Task: estimate the QSGW with the vertex result for barium lead hafnium sulfide (BaPbHf2S6) (space group Pmn21, #31).
Answer: vertex-corrected QSGW band gap 2.20 eV and minimum direct band gap from QSGW with vertex corrections 2.35 eV

Task: estimate the QSGW with the vertex result for Si4As2O11 (space group P1, #1).
Answer: vertex-corrected QSGW band gap 9.06 eV and minimum direct band gap from QSGW with vertex corrections 9.15 eV